crystal, space group, functional, calculated E_g (direct) [eV]
Sr2InSbN4, "C2/m, no. 12", DFT-PBE, 0.615
ordered AlIn0.5Ga0.5O3, "P-3m1, no. 164", revPBE, 3.166